Q: What does revTPSS give for Mg4RuAg3 (P4/mmm)?
A: The atomic volume is 17.1 Å3/atom.